| compound | symmetry | system | theory | remark | result |
|---|---|---|---|---|---|
| monoclinic HfO2 | P21/c | S on O's site next to interstitial Cu, charge 0, spin 1/2, on the O site with 3 Hf at a mean 2.08 Å, about C1 symmetry, nucleus: Hf with 7 O at 2.03 to 2.29 Å, 4.4 Å from the atom with the most spin | HSE06 hybrid DFT | this charge is never the stable one | net spin on the atom (in its Voronoi cell) 0.018 electrons; net s spin on the atom (in its PAW sphere) 0.001 electrons; net p spin on the atom (in its PAW sphere) 0.001 electrons; net d spin on the atom (in its PAW sphere) 0.017 electrons |
| 4H-SiC | - | Mg_Si-Ti_Si, 4H polytype, charge 0, spin 1, on the quasi-cubic site of Si and the quasi-cubic site of Si, about C1 symmetry, nucleus: Si with 4 C at 1.86 to 1.88 Å, 1.86 Å from the atom with the most spin | PBEsol on HSE06 geometries | the ground state is unsure | net spin on the atom (in its Voronoi cell) 0.008 electrons |